{"compound": "the gas-phase protolysis ScHBr2 + H2 → ScH2Br + HBr", "method": "collision-limit rate theory on PBE0-D3(BJ)//ωB97X-D3(BJ)", "remark": "the same calculation in ωB97M-V missed its lab check on rates; no saddle was found, and the real rate may be far lower", "log10 of an upper bound on the rate constant in cm³ molecule⁻¹ s⁻¹ (100 °C, high-pressure limit)": -38.6, "log10 of an upper bound on the rate constant in cm³ molecule⁻¹ s⁻¹ (200 °C, high-pressure limit)": -32.1, "log10 of an upper bound on the rate constant in cm³ molecule⁻¹ s⁻¹ (300 °C, high-pressure limit)": -27.9, "log10 of an upper bound on the rate constant in cm³ molecule⁻¹ s⁻¹ (400 °C, high-pressure limit)": -24.9}
{"compound": "Ge(111), with one H on each top Ge atom", "system": "etch step (*Ge)SiCl3 + H2O(g) → *GeH + SiCl3(OH)(g) (H2O breaking the last Si-Ge back bond), 1.25 nm² cell", "method": "RPBE//r²SCAN+rVV10", "remark": "not checked against measurements", "adsorption energy before reaction (negative if bound) [eV]": 0.07, "reaction energy (from the separated reactants to the separated products) [eV]": -0.86, "reaction energy (from the separated reactants to the adsorbed products, before desorption) [eV]": -0.74, "desorption energy of the gaseous product [eV]": -0.12}
{"compound": "amorphous silicon nitride with excess silicon and 13 at.% incorporated H (SiN:H, simulated as Si52N56H16)", "system": "reaction Si-Si + NH3 → Si-NH2 + H-Si of one molecule with one Si-Si bond, at one 2.36 Å bond picked as typical, with the attacked Si bonded to 1 H, 2 N and 1 Si, and the leaving Si to 3 N and 1 Si at angles of 104°, 107° and 116° to the bond, in the product", "method": "r²SCAN+rVV10", "remark": "the glass is a bond-switching model", "Bader charge of the attacked Si [e]": 3.02, "Bader charge of the leaving Si [e]": 3.01, "Bader charge of the molecule's N [e]": -1.70, "Bader charge of the transferred H [e]": -0.71}
{"compound": "β-Si3N4(0001) surface with 6.0 NH2/nm² and 6.0 NH/nm²", "system": "reaction N-Zr(NEtMe)3* + NH3 → N-Zr(NH2)(NEtMe)2* + HNEtMe (co-reactant's ligand exchange; following N-H* + Zr(NEtMe)4 → N-Zr(NEtMe)3* + HNEtMe; the grafted Zr is bonded to one NH and one NH2 of the surface), A = 1.50 nm² per surface cell", "method": "transition-state theory on ωB97M-V//r²SCAN+rVV10", "remark": "r2SCAN+rVV10 missed its lab check on barriers", "log10 of the rate constant of crossing the barrier in s⁻¹ (from the adsorbed state, 300 °C)": 4.9, "log10 of the rate constant of crossing the barrier in s⁻¹ (from the adsorbed state, 400 °C)": 6.1}